{"compound": "NaCl-type Al0.75Sc0.25N with calcium substituting for 6.25% of the cations and charge-balancing vacancies at 2.08% of the nitrogen positions", "system": "cell and ions relaxed to zero stress, single Al33Sc12Ca3N47 SQS cell", "method": "r²SCAN+rVV10", "effective coordination number of N": 5.5, "average first-shell bond length of N [Å]": 2.083}